Within PBE0-D3(BJ)//ωB97X-D3(BJ), PtF6 + Ga(CH3)3 → Pt(CH3)F5 + Ga(CH3)2F (gas-phase ligand exchange) (remark: not checked against measurements; the saddle lies below the separated products; a far lower saddle may exist; strong spin-orbit coupling is left out) is found to have a H(TS) − H(separated reactants) at 298 K on the triplet (S = 1) surface of -227.9 kJ/mol.
the oxidative addition reaction Rh(CH2CHCH2)(CO) + SiH2Cl2 → Rh(CH2CHCH2)(SiH2Cl)Cl(CO) in the gas phase was studied in CCSD(T)//ωB97X-D3(BJ) (remark: the same calculation in ωB97M-V missed its lab check on activation energies; part of the path wasn't followed, so the barrier may be higher; a lower saddle may exist; its basis overbinds saddles with such heavy atoms, so the barrier is probably too low), where its singlet TS enthalpy relative to isolated reactants (T = 298 K) equals -58.6 kJ/mol.
Within ωB97M-V//ωB97X-D3(BJ), the gas-phase reaction ReF6 + CH3OH → Re(CH3O)F5 + HF (remark: this method missed its lab check on activation energies; strong spin-orbit coupling is left out) is found to have an enthalpy of the doublet transition state relative to the separated reactants at 298 K of 32.7 kJ/mol.
Within CCSD(T)//ωB97X-D3(BJ), the gas-phase reaction HfI4 + H2O2 → Hf(OOH)I3 + HI (remark: the same calculation in ωB97M-V missed its lab check on activation energies; its basis overbinds saddles with such heavy atoms, so the barrier is probably too low) is found to have a singlet TS enthalpy relative to isolated reactants (T = 298 K) of -4.3 kJ/mol.
SiF4 + SiCl4 → SiClF3 + SiCl3F (gas-phase ligand exchange) was studied in CCSD(T)//ωB97X-D3(BJ) (remark: not checked against measurements), where its singlet TS enthalpy relative to isolated reactants (T = 298 K) equals 188.3 kJ/mol.
the gas-phase protolysis Ga(CH3)I2 + HI → GaI3 + CH4 was studied in ωB97M-V//ωB97X-D3(BJ) (remark: this method missed its lab check on activation energies), where its singlet TS enthalpy relative to isolated reactants (T = 298 K) equals 57.8 kJ/mol.
Within PBE0-D3(BJ)//ωB97X-D3(BJ), the gas-phase reaction RuO(NH2)F3 + NH3 → RuO(NH2)2F2 + HF (remark: the same calculation in ωB97M-V missed its lab check on activation energies) is found to have a singlet TS enthalpy relative to isolated reactants (T = 298 K) of -27.3 kJ/mol.
GeCl3CH3 + Al(CH3)3 → GeCl2(CH3)2 + Al(CH3)2Cl (gas-phase ligand exchange) was studied in PBE0-D3(BJ)//ωB97X-D3(BJ) (remark: not checked against measurements), where its singlet TS enthalpy relative to isolated reactants (T = 298 K) equals 44.0 kJ/mol.
GaH2F + SiH4 → GaH3 + SiH3F (gas-phase ligand exchange) was studied in r2SCAN-D4//ωB97X-D3(BJ) (remark: not checked against measurements), where its singlet TS enthalpy relative to isolated reactants (T = 298 K) equals 11.1 kJ/mol.
Within PW6B95-D3(BJ)//ωB97X-D3(BJ), the gas-phase reaction AlH(CH3)(NH2) + NH3 → AlH(NH2)2 + CH4 (remark: the same calculation in ωB97M-V missed its lab check on activation energies) is found to have a singlet TS enthalpy relative to isolated reactants (T = 298 K) of 37.8 kJ/mol.
the gas-phase reaction Ga(C2H5)(CH3O)2 + CH3OH → Ga(CH3O)3 + C2H6 was studied in ωB97M-V//ωB97X-D3(BJ) (remark: this method missed its lab check on activation energies), where its singlet TS enthalpy relative to isolated reactants (T = 298 K) equals 63.4 kJ/mol.